- CrSi2 in I4/mmm: r2SCAN meta-GGA ε_2 at 0.5 eV excluding the intraband (Drude) term 6.7, ε_2 at 0.75 eV excluding the intraband (Drude) term 7.7, ε_2 at 1 eV excluding the intraband (Drude) term 8.0, ε_2 at 1.25 eV excluding the intraband (Drude) term 8.0, ε_2 at 1.5 eV excluding the intraband (Drude) term 8.1, ε_2 at 2 eV excluding the intraband (Drude) term 9.1
- NiAuBi4 in C2/c: r²SCAN+rVV10 ε_2 at 0.5 eV excluding the intraband (Drude) term 107, ε_2 at 0.75 eV excluding the intraband (Drude) term 66, ε_2 at 1 eV excluding the intraband (Drude) term 53, ε_2 at 1.25 eV excluding the intraband (Drude) term 46, ε_2 at 1.5 eV excluding the intraband (Drude) term 36, ε_2 at 2 eV excluding the intraband (Drude) term 27
- La6SbAs2P3 in C2/m: r²SCAN+rVV10 ε_2 at 3 eV excluding the intraband (Drude) term 9.0, ε_2 at 5 eV excluding the intraband (Drude) term 7.5
- MgCo6Ge6 in Immm: r2SCAN meta-GGA ε_2 at 0.5 eV excluding the intraband (Drude) term 27, ε_2 at 0.75 eV excluding the intraband (Drude) term 16, ε_2 at 1 eV excluding the intraband (Drude) term 19, ε_2 at 1.25 eV excluding the intraband (Drude) term 24, ε_2 at 1.5 eV excluding the intraband (Drude) term 19, ε_2 at 2 eV excluding the intraband (Drude) term 13
- SrNbV2O8 in P-3m1: r²SCAN+U ε_2 at 3 eV excluding the intraband (Drude) term 0.54, ε_2 at 5 eV excluding the intraband (Drude) term 5.7
- Mg4Rh2GeSi in P-6m2: r2SCAN meta-GGA ε_2 at 3 eV excluding the intraband (Drude) term 9.5, ε_2 at 5 eV excluding the intraband (Drude) term 6.8
- TiMnCoGa in Pmmm: r2SCAN meta-GGA ε_2 at 3 eV excluding the intraband (Drude) term 21, ε_2 at 5 eV excluding the intraband (Drude) term 9.6
- Sr2Pt4Zn3Si in P-4m2: r2SCAN meta-GGA ε_2 at 0.5 eV excluding the intraband (Drude) term 59, ε_2 at 0.75 eV excluding the intraband (Drude) term 51, ε_2 at 1 eV excluding the intraband (Drude) term 33, ε_2 at 1.25 eV excluding the intraband (Drude) term 30, ε_2 at 1.5 eV excluding the intraband (Drude) term 23, ε_2 at 2 eV excluding the intraband (Drude) term 16
- Ag8In in I4/mmm: r2SCAN meta-GGA ε_2 at 3 eV excluding the intraband (Drude) term 3.6, ε_2 at 5 eV excluding the intraband (Drude) term 3.6
- Zr4Sn2CN in P-3m1: r2SCAN meta-GGA ε_2 at 3 eV excluding the intraband (Drude) term 13, ε_2 at 5 eV excluding the intraband (Drude) term 9.9
- Nb2Ni2GeSi in Pmc2_1: r2SCAN meta-GGA ε_2 at 3 eV excluding the intraband (Drude) term 15, ε_2 at 5 eV excluding the intraband (Drude) term 13
- Ba3Rh4In4 in I-43m: r2SCAN meta-GGA ε_2 at 3 eV excluding the intraband (Drude) term 8.4, ε_2 at 5 eV excluding the intraband (Drude) term 5.0
- Zr2Ta3Ru in P63/mmc: r2SCAN meta-GGA ε_2 at 3 eV excluding the intraband (Drude) term 15, ε_2 at 5 eV excluding the intraband (Drude) term 11
- nickel in R-3m: r2SCAN meta-GGA ε_2 at 3 eV excluding the intraband (Drude) term 10, ε_2 at 5 eV excluding the intraband (Drude) term 3.8
- CeHf2N4 in Cmcm: r2SCAN meta-GGA ε_2 at 0.5 eV excluding the intraband (Drude) term 0.01, ε_2 at 0.75 eV excluding the intraband (Drude) term 0.17, ε_2 at 1 eV excluding the intraband (Drude) term 1.2, ε_2 at 1.25 eV excluding the intraband (Drude) term 4.7, ε_2 at 1.5 eV excluding the intraband (Drude) term 7.4, ε_2 at 2 eV excluding the intraband (Drude) term 14
- LaPd4Cu in Cmmm: r2SCAN meta-GGA ε_2 at 3 eV excluding the intraband (Drude) term 12, ε_2 at 5 eV excluding the intraband (Drude) term 7.6
- Mg3NiGa3 in C2/m: r2SCAN meta-GGA ε_2 at 3 eV excluding the intraband (Drude) term 18, ε_2 at 5 eV excluding the intraband (Drude) term 4.4
- Sr3Pd3In in Cmcm: r2SCAN meta-GGA ε_2 at 3 eV excluding the intraband (Drude) term 6.8, ε_2 at 5 eV excluding the intraband (Drude) term 3.1
- La2GaSn2 in C2/m: r2SCAN meta-GGA ε_2 at 0.5 eV excluding the intraband (Drude) term 35, ε_2 at 0.75 eV excluding the intraband (Drude) term 28, ε_2 at 1 eV excluding the intraband (Drude) term 25, ε_2 at 1.25 eV excluding the intraband (Drude) term 24, ε_2 at 1.5 eV excluding the intraband (Drude) term 20, ε_2 at 2 eV excluding the intraband (Drude) term 22
- Mg2InSb2 in P-3m1: r²SCAN+rVV10 ε_2 at 3 eV excluding the intraband (Drude) term 22, ε_2 at 5 eV excluding the intraband (Drude) term 7.8
- Sc3As in Pnma: r2SCAN meta-GGA ε_2 at 0.5 eV excluding the intraband (Drude) term 44, ε_2 at 0.75 eV excluding the intraband (Drude) term 37, ε_2 at 1 eV excluding the intraband (Drude) term 30, ε_2 at 1.25 eV excluding the intraband (Drude) term 23, ε_2 at 1.5 eV excluding the intraband (Drude) term 21, ε_2 at 2 eV excluding the intraband (Drude) term 15
- Ag3Au2Bi2 in C2/m: r2SCAN meta-GGA ε_2 at 0.5 eV excluding the intraband (Drude) term 96, ε_2 at 0.75 eV excluding the intraband (Drude) term 61, ε_2 at 1 eV excluding the intraband (Drude) term 46, ε_2 at 1.25 eV excluding the intraband (Drude) term 39, ε_2 at 1.5 eV excluding the intraband (Drude) term 34, ε_2 at 2 eV excluding the intraband (Drude) term 22
- K3Sb2 in C2/c: r²SCAN+rVV10 ε_2 at 0.5 eV excluding the intraband (Drude) term 8.0, ε_2 at 0.75 eV excluding the intraband (Drude) term 0.96, ε_2 at 1 eV excluding the intraband (Drude) term 0.12, ε_2 at 1.25 eV excluding the intraband (Drude) term 0.25, ε_2 at 1.5 eV excluding the intraband (Drude) term 1.6, ε_2 at 2 eV excluding the intraband (Drude) term 1.5
- Mg3Pd2Cu in Cmmm: r2SCAN meta-GGA ε_2 at 0.5 eV excluding the intraband (Drude) term 73, ε_2 at 0.75 eV excluding the intraband (Drude) term 35, ε_2 at 1 eV excluding the intraband (Drude) term 15, ε_2 at 1.25 eV excluding the intraband (Drude) term 7.1, ε_2 at 1.5 eV excluding the intraband (Drude) term 4.5, ε_2 at 2 eV excluding the intraband (Drude) term 4.9